Calculated properties

- Hg3Zn3SeTe5 [P3m1], +1.5% biaxial strain in the (0001) plane: r2SCAN theoretical band gap 0.18 eV
- chalcopyrite copper gallium selenide [I-42d], uniaxially strained by +1% along [110], zero transverse strain: PBEsol (remark: doubtful: the gap is so narrow that the bands may be crossed or inverted) theoretical band gap 0.08 eV; vs experiment: unstrained CuGaSe2 (chalcopyrite, I-42d): band gap 1.7 eV
- molybdenum(IV) telluride, isolated sheet, in-plane ε_xx = ε_yy = +3%: HSE06 theoretical band gap 1.31 eV
- cuprous chloride [P63mc], keeping the CuBr lattice: PBE0 theoretical band gap 2.08 eV; vs experiment: unstrained CuCl (F-43m): band gap 3.4 eV (direct)
- Ge3Si13 [Cm]: r2SCAN theoretical band gap 0.71 eV
- intermetallic Zr2Sn3Al3 [P-4m2]: r2SCAN theoretical band gap 0.00 eV
- strontium aluminum niobium oxide (Sr3AlNbO7) [I4mm]: PBE theoretical band gap 0.22 eV
- phosphorus(III) chloride [R-3], at 1 gigapascals: optB88-vdW theoretical band gap 3.33 eV
- ordered WS0.25Te1.75 [P3m1]: rev-vdW-DF2 (remark: doubtful: the gap is so narrow that the bands may be crossed or inverted) theoretical band gap 0.13 eV
- ordered Sn0.5Ge0.5Si2N4 [Pm], ε_biax = -3% in the (001) plane: PBE0@PBE theoretical band gap 4.77 eV
- InGa3Al2P6 [P-4m2]: GW (G0W0@PBE) theoretical band gap 1.98 eV
- ordered KCd0.5Zn0.5Sb [P-6m2]: PBEsol theoretical band gap 0.00 eV